crystal; space group; system; theory; remark; result
zinc-blende GeSi; F-43m; interstitial Pt, ordered model, neutral, 1e20 defects/cm³; r2SCAN + T-matrix and Boltzmann transport; "this method missed its lab check; the real, disordered material conducts heat much less well; rough, as an atom is too loosely held to be harmonic"; "mean phonon-defect scattering rate from the force-constant change alone (0.5 THz) 0.0064 ns⁻¹; mean phonon-defect scattering rate from the force-constant change alone (1 THz) 0.11 ns⁻¹; mean phonon-defect scattering rate from the force-constant change alone (1.5 THz) 0.80 ns⁻¹; mean phonon-defect scattering rate from the force-constant change alone (2 THz) 11 ns⁻¹; mean phonon-defect scattering rate from the force-constant change alone (3 THz) 90 ns⁻¹; mean phonon-defect scattering rate from the force-constant change alone (4 THz) 110 ns⁻¹"
single bismuth adatom on a bare InP(110) surface; -; -; HSE06//r2SCAN+rVV10; the same calculation in r2SCAN+rVV10 missed its lab check on barriers; "hopping diffusion barrier in the easiest direction 0.349 eV; hopping diffusion barrier in the second easiest direction 0.998 eV"